First-principles data

r²SCAN ΔSCF on r²SCAN+rVV10 geometries run on Ru(0001) with a quarter monolayer of atomic oxygen adsorbed at hcp hollows in a (2×2) arrangement, surface Ru atom (bonded to O and 9 Ru; 1.1 Å below the surface's top heavy atom; one of 12 alike) finished: Ru 3d5/2 binding energy (referenced to the Fermi level, calibrated to one measured line) = 280.10 eV, ruthenium 3d5/2 core-electron binding energy shift (ΔCEBE) from the same level in the substrate = 0.10 eV, initial-state Ru 3d5/2 chemical shift referenced to the substrate signal = 0.16 eV, final-state (screening) contribution to the Ru 3d5/2 binding energy shift from the substrate line = -0.06 eV